formula & symmetry & case & theory & result \\
\hline
La2 Li1 Nb1 O6 & No. 14 & - & HSE06 & calculated minimum direct band gap 5.232 eV \\
Ba2 Lu4 O9 Sr1 & No. 155 & at 5 GPa & PBEsol & calculated minimum direct band gap 3.039 eV \\
Rb2 Se5 Si2 & No. 15 & -2.4% biaxial strain in the (001) plane & HSE06 & calculated minimum direct band gap 3.520 eV \\
O6 Pd1 Pt1 Se2 & No. 2 & - & rev-vdW-DF2 & calculated minimum direct band gap 1.219 eV \\
Mg2 S5 Zn3 & No. 44 & -1% uniaxial strain along [010] & HSE06 & calculated minimum direct band gap 3.701 eV; strain energy 0.543 meV/atom; uniaxial stress (+ tensile, − compressive) -0.768 GPa \\
ScNbF8 & Amm2 & - & GW (G₀W₀@PBEsol) & calculated minimum direct band gap 8.180 eV; median ħω of optical transitions 13.91 eV \\
C$_7$H$_4$Br$_2$Se & No. 11 & - & RS-DDH & calculated minimum direct band gap 2.346 eV \\
Br2 C18 F10 N2 S2 & No. 14 & at 4 GPa & HSE12 & calculated minimum direct band gap 3.044 eV \\
Cd3HgZn4S8 & R3m & - & HSE06 & calculated minimum direct band gap 1.801 eV \\
C$_4$H$_{12}$I$_4$N$_2$ & No. 2 & at 4 GPa & HSE06 & calculated minimum direct band gap 2.642 eV \\
Ge2Se3 & Pnma & - & HSE06 & calculated minimum direct band gap 0.553 eV \\
S1 Sb2 Te2 & No. 8 & - & rev-vdW-DF2 & calculated minimum direct band gap 0.354 eV \\